Computed values

Crystal	Symmetry	Method	Largest spin moment within a sphere [μB]
Mn5Pd6Ag	Immm	r²SCAN	4.18